Formula  System  Theory  Remark  Result
first transition state in the aqueous cleavage of the Si-O bond of Si(OH)3-OPO(OH)2 (a cluster model of phosphosilicate glass) by OH⁻ with N(CH3)4⁺  3 further explicit waters, etchant at 1 mol/L, its parts already together, associative path; at this point: Si-O forms and H transfer  ωB97M-V/SMD//B3LYP-D4  -  Wiberg bond index of the Si–O bond to the leaving group 0.60; net atomic charge of the silicon centre from intrinsic atomic orbitals 1.87 e; IAO partial charge of the leaving oxygen atom -0.99 e; Wiberg bond index (WBI) for the incipient Si–O bond 0.46
one adsorbed Ge atom on an Ta(100) substrate  -  RPBE  the same calculation in r2SCAN+rVV10 missed its lab check on barriers  Ed (hopping, easiest direction) 1.885 eV; E_exch, barrier for swapping with a top-layer atom 2.280 eV
surface-hydroxylated m-ZrO2(001) (7.5 OH_br/nm²)  Ti atom (in C9H21O3Ti; bonded to 3 O, and to 3 O of the surface) of the adsorbed product of the step O-H* + Ti(OiPr)4 → O-Ti(OiPr)3* + iPrOH, at a coverage of 0.93/nm²  r2SCAN ΔSCF on r2SCAN+rVV10 geometries  its lab check passed, but had no case like this; its calibration, in a metal, may not carry over; the product may have lower forms; less sure for a transition metal in a compound  Ti 2p3/2 BE (vs. E_vac of the adsorbate-free surface, one-point calibration to experiment) 462.49 eV
amorphous In-Zn-O with In:Zn = 2:1  O atom (neighbours Zn at 2.08 Å (which has 5 O), In at 2.11 Å (6 O), In at 2.11 Å (5 O), In at 2.50 Å (6 O)), sample 5, generated by quenching, no defect introduced  DFT (r2SCAN)  not checked against measurements; a learned potential made the glass  O 1s BE shift (initial state only) vs. mean O BE of the defect-free film -0.06 eV